Calculated properties

| compound | space group | method | real permittivity ε′ at 633 nm | imaginary part of the dielectric function at 633 nm |
|---|---|---|---|---|
| cubic BaSrAg2 | Fm-3m, #225 | r2SCAN | 2.6 | 7.1 |
| La3Pd2Cu4 | C2/m | r2SCAN | -1.2 | 9.1 |